{"compound": "monoclinic HfO2", "system": "Si(Hf)–Y(Hf) complex, charge 0, spin 1/2, about C1 symmetry, nucleus: Hf with 7 O at 2.05 to 2.23 Å, 2.16 Å from the atom with the most spin", "method": "HSE06", "remark": "a lower, rearranged state exists; the isotropic part lacks core polarization", "smallest-magnitude principal value of the ¹⁷⁷Hf hyperfine tensor [MHz]": -8.92, "intermediate-magnitude principal value of the ¹⁷⁷Hf hyperfine tensor [MHz]": -9.13, "hafnium-177 hyperfine interaction tensor eigenvalue farthest from zero [MHz]": -10.4}